Experimentally, bulk Mo (Im-3m) has a band gap of 0 eV (a metal, no gap). With DFT (LDA), we obtain for the (111) surface plane of body-centered cubic Mo (4.6 Å film) a calculated Eg of 0.00 eV.

With DFT-r2SCAN, we obtain for K2TaNbO6 (space group Amm2) a length of lattice vector a of 3.986 Å, a unit cell dimension b of 7.974 Å and a lattice constant c of 8.088 Å.

Calculations on a two-dimensional structure of ZrSn2SeS5 with DFT-PBE (remark: doubtful) yield an EA of 5.53 eV.

With PBE+D3, we obtain for the (001) surface of CuS2 (space group Pa-3) (11.4 Å film) a work function φ of 5.05 eV.

Calculations on the (001) surface plane of arsenopyrite FeAsS (5.3 Å film) with DFT-PBEsol (remark: doubtful) yield an EA of 4.90 eV.

As measured, bulk SiC (4H, P63mc) has a band gap of 3.26 eV (below 5 K). Calculations on the (10-10) surface plane of 4H-SiC (5.3 Å film, hydrogen-capped) with PBE+D3 yield a calculated Eg of 3.21 eV.

With MACE-MPA-0 (machine-learned potential), we obtain for the neutral Ge vacancy (V_Ge) in zinc-blende SiGe (space group F-43m) (54-atom cell, Ge-rich) an E_form of 2.58 eV.

With r²SCAN+rVV10, we obtain for Ge2Sc2Se5 (space group P-3m1) an E_f of -1.12 eV per atom.